Computed values

Q: What does r2SCAN+rVV10 give for the (02-21) surface of Na2SnGeI3Br3 [R3] (remark: perhaps lowered by a distortion)?
A: The surface energy is 0.19 J m⁻².